Calculated properties

VSbF₂ (C2/m, monoclinic)
functional: r2SCAN+U+rVV10
plasma energy: 6.36 eV
root-mean-square Fermi velocity: 11.0 ×10⁵ m/s
ρλ: 15.3 ×10⁻¹⁶ Ω m²
highest plasma frequency ωp in any direction: 7.84 eV
resistivity scaling figure of merit ρλ for the best axis: 9.92 ×10⁻¹⁶ Ω m²

Sr₂BiFeO₆ (P2₁/c, monoclinic)
functional: r2SCAN+U shifted to the HSE06 gap
n(589 nm) at 6° from the a axis: 2.48
index of refraction along b at a wavelength of 589 nm: 2.49
n (λ = 589 nm, E nearly ⊥ ab): 2.60

Pt₃Si₄ (C2/m, monoclinic)
functional: r²SCAN
avg. Bader vol. (Pt): 22.1 Å^3
avg. Bader vol. (Si): 11.4 Å^3

Pd₃Se (Cmcm, orthorhombic)
functional: r²SCAN
colour parameter L*: 80
CIELAB a*: -2
b* (CIELAB color): 3
colour coordinate C* (CIELAB): 4